Calculated properties

Crystal & Symmetry & Case & Functional & Remark & Result \\
\hline
anatase TiO2 & I41/amd & vanadium (V, which isn't a vacancy) on Ti's site, net spin 1 μB at charge +2 and 0 μB at charge +1 & hybrid DFT (HSE06) & the same atoms are lower as another defect; such values missed their lab check & effective phonon energy (charge +2, along the +2/+1 configuration coordinate) 38 meV; relaxation energy (charge +1, from the geometry of charge +2) 1.45 eV; Huang Rhys factor (charge +1, from the geometry of charge +2) 29; effective phonon energy (charge +1, along the +2/+1 configuration coordinate) 45 meV; emission width at 0 K (electron capture at charge +2) 0.63 eV \\
baddeleyite-type HfO$_2$ & - & In–Lu complex (In$_\text{Hf}$–Lu$_\text{Hf}$), spin state with total moment 1 μB for defect charge -1 and 0 μB for defect charge -2, metastable form of the defect at charge -1 & HISS & one charge is never the lowest (negative U); the pair isn't bound at some charges; such values missed their lab check & effective phonon energy (charge -1, along the -1/-2 configuration coordinate) 26 meV; relaxation energy (charge -2, from the geometry of charge -1) 1.48 eV; Huang Rhys factor (charge -2, from the geometry of charge -1) 46; effective phonon energy (charge -2, along the -1/-2 configuration coordinate) 28 meV; emission width at 0 K (electron capture at charge -1) 0.55 eV \\
HfZrO4 & Pc & N on O's site, on the O site with 2 Hf + 2 Zr neighbours at a mean 2.19 Å, and after taking an electron on the O site with 2 Hf + 2 Zr neighbours at a mean 2.19 Å, net spin 0 μB at charge +5 and 1 μB at charge +4, in a metastable form at charge +4 & DFT (r2SCAN) & it has rearranged away from the named sites; one charge is never the lowest (negative U); an unsure charge correction; one vibration describes it poorly; a lower structure may be missing; such values missed their lab check & effective phonon energy (charge +5, along the +5/+4 configuration coordinate) 54 meV; effective phonon energy (charge +4, along the +5/+4 configuration coordinate) 37 meV \\